Q: What does PET-OMat-S (machine-learned potential) give for a neutral Zn vacancy defect in monoclinic ordered Cd₀.₅Zn₀.₅Se₀.₅Te₀.₅ [Cm] (+2.25% biaxial epitaxial strain on (112̄0) (ordered-phase indexing), 32-atom simulation cell, elemental phases as reference)?
A: The formation energy is 2.4 eV.

Task: estimate the PET-OMAD-S (machine-learned potential) result for a neutral Te-on-Pt antisite defect (next to 3 Se and 3 Te) in a sheet of ordered PtSe₁.₅Te₀.₅ (24-atom host supercell, chemical potentials taken from the elemental phases).
Answer: formation energy 1.4 eV

Task: estimate the r²SCAN+SOC result for a neutral Ge vacancy defect (next to 2 Ge, 3 Si and 5 W) in orthorhombic WGeSi [Amm2] (24-atom host supercell, chemical potentials taken from the elemental phases) (remark: doubtful: it includes the strain energy of another functional's geometry).
Answer: formation energy 1.5 eV

Task: estimate the PBEsol result for a neutral C interstitial in Pt4GeSi3 [Pm] (32-atom cell, from the pure elements).
Answer: formation energy 3.2 eV

Task: estimate the revPBE result for a neutral Sn vacancy defect in hexagonal ordered Sn₀.₂₅Ge₀.₇₅ [P6₃mc] (32-atom supercell, Sn-rich conditions) (remark: doubtful: it includes the strain energy of another functional's geometry).
Answer: formation energy 1.7 eV

Task: estimate the MACE-MPA-0 (machine-learned potential) result for a neutral Be vacancy defect (4-fold site) in tetragonal CaBe₂Ge₂ [P4/nmm] (30-atom host supercell, chemical potentials taken from the elemental phases).
Answer: formation energy 0.7 eV

Task: estimate the PBE result for a neutral Ti vacancy defect (5-fold site) in bronze-phase TiO₂ (36-atom supercell, O-rich conditions).
Answer: formation energy 4.1 eV

Q: What does PET-OMAD-S (machine-learned potential) give for a neutral Mo-on-W antisite defect (site 1 of 2) in orthorhombic ordered W₀.₇₅Mo₀.₂₅Si₂ [Cmmm] (36-atom host supercell, chemical potentials taken from the elemental phases)?
A: The formation energy is -0.5 eV.

Q: What does PET-MAD-S 1.6+D3(BJ) (machine-learned potential) give for a neutral Br vacancy defect in cubic ordered AgBr₀.₇₅Cl₀.₂₅ [Pm3̄m] (32-atom host supercell, chemical potentials taken from the elemental phases)?
A: The formation energy is 1.6 eV.

Q: What does MS2 give for neutral H at an interstitial site in trigonal ordered WS₁.₅Se₀.₅ [P3m1] (24-atom host supercell, chemical potentials taken from the elemental phases) (remark: doubtful: it includes the strain energy of another functional's geometry)?
A: The formation energy is 1.8 eV.

Task: estimate the r²SCAN result for a neutral N vacancy defect (next to 6 Ti) in trigonal HfTi₂N₃ [P3̄m1] (24-atom host supercell, chemical potentials taken from the elemental phases).
Answer: formation energy 3.2 eV

Task: estimate the SevenNet-l3i5+D3(BJ) (machine-learned potential) result for a neutral Sb vacancy defect in monoclinic ordered Ga₀.₅Al₀.₅P₀.₅Sb₀.₅ [Cm] (-1.5% biaxial epitaxial strain on (101̄0) (ordered-phase indexing), 36-atom simulation cell, elemental phases as reference).
Answer: formation energy 1.6 eV

Q: What does SevenNet-0 (machine-learned potential) give for a neutral Si vacancy (site 1 of 2) in GeSi2N4 [Cc] (28-atom cell, from the pure elements)?
A: The formation energy is 10.4 eV.

Q: What does PET-OMAD-S (machine-learned potential) give for a neutral P vacancy defect in hexagonal SrCuP [P6₃/mmc] (24-atom host supercell, chemical potentials taken from the elemental phases)?
A: The formation energy is 3.7 eV.

Task: estimate the MACE-MPA-0+D3(BJ) (machine-learned potential) result for a neutral Se vacancy defect (site 2 of 3) in trigonal ordered W₀.₅Mo₀.₅S₀.₅Se₁.₅ [P3m1] (24-atom host supercell, chemical potentials taken from the elemental phases).
Answer: formation energy 2.8 eV

Task: estimate the PBE result for a neutral O vacancy defect (site 1 of 3) in θ-Al₂O₃ (30-atom supercell, Al-rich conditions) (remark: doubtful: it includes the strain energy of another functional's geometry).
Answer: formation energy 1.4 eV

Q: What does AM05 give for the neutral Ge self-interstitial in monoclinic Si₅C₃Ge₂ [Cm] (30-atom host supercell, chemical potentials taken from the elemental phases) (remark: doubtful: it includes the strain energy of another functional's geometry)?
A: The formation energy is 3.9 eV.

Q: What does PBEsol give for a neutral Ge-on-Si antisite in GeSiO4 [Cmmm] (48-atom cell, from the pure elements)?
A: The formation energy is 3.1 eV.

Q: What does PET-OMat-S (machine-learned potential) give for a neutral As vacancy defect in tetragonal Al₃As₂Sb [I4̄m2] (30-atom host supercell, chemical potentials taken from the elemental phases)?
A: The formation energy is 3.8 eV.

Q: What does r²SCAN give for a neutral Hf vacancy defect in rhombohedral HfZrCN [R3m] (28-atom host supercell, chemical potentials taken from the elemental phases) (remark: doubtful: it includes the strain energy of another functional's geometry)?
A: The formation energy is 5.4 eV.

Task: estimate the PBE result for a neutral Cl vacancy defect in tetragonal ordered Cs₀.₅Rb₀.₅Cl₀.₅I₀.₅ [P4mm] (32-atom host supercell, chemical potentials taken from the elemental phases).
Answer: formation energy 4.1 eV

Task: estimate the PBEsol result for a neutral Ti vacancy defect in TiSi2-type TiGe₂ (36-atom supercell, Ge-rich conditions).
Answer: formation energy 1.7 eV

Task: estimate the PBE result for a neutral O vacancy defect in ReO3-type WO₃ (32-atom supercell, O-rich conditions) (remark: doubtful: it includes the strain energy of another functional's geometry).
Answer: formation energy 3.4 eV

Task: estimate the PET-OMAD-S (machine-learned potential) result for a neutral N vacancy defect (site 4 of 4) in trigonal CrMoN₂ [P3m1] (32-atom host supercell, chemical potentials taken from the elemental phases).
Answer: formation energy 1.8 eV

Task: estimate the PBEsol result for a neutral P-on-Al antisite (next to 3 As and 1 P) in Al2PAs [R3m] (28-atom cell, from the pure elements).
Answer: formation energy 2.7 eV

Task: estimate the PET-MAD-S 1.6 (machine-learned potential) result for neutral Cu at an interstitial site in rhombohedral ordered Sn₀.₁Ge₀.₁Si₀.₈ [R3m] (30-atom host supercell, chemical potentials taken from the elemental phases).
Answer: formation energy 1.6 eV

Q: What does PBEsol give for a neutral As vacancy defect (site 1 of 2) in monoclinic CsAsSe₂ [P2₁/c] (32-atom host supercell, chemical potentials taken from the elemental phases)?
A: The formation energy is 1.2 eV.

Task: estimate the AM05+SOC result for a neutral Ge-on-Se antisite in SnGe2SeTe2 [P3m1] (24-atom cell, from the pure elements) (remark: doubtful: it includes the strain energy of another functional's geometry).
Answer: formation energy 1.5 eV

Q: What does PBEsol give for a neutral Se vacancy defect in rhombohedral ordered ZnS₀.₅Se₀.₅ [R3m] (28-atom host supercell, chemical potentials taken from the elemental phases)?
A: The formation energy is 3.1 eV.

Task: estimate the r²SCAN result for a neutral S-on-Bi antisite defect in rhombohedral TlBiS₂ [R3̄m] (28-atom host supercell, chemical potentials taken from the elemental phases) (remark: doubtful: it includes the strain energy of another functional's geometry).
Answer: formation energy 3.4 eV

Q: What does PBE give for a neutral C vacancy defect in cubic Si₇C [P4̄3m] (32-atom supercell, Si-rich conditions)?
A: The formation energy is 3.2 eV.

Q: What does LDA give for a neutral Mg vacancy (site 1 of 3) in MgZnO2 [P3m1] (36-atom cell, from the pure elements) (remark: doubtful: it includes the strain energy of another functional's geometry)?
A: The formation energy is 9.1 eV.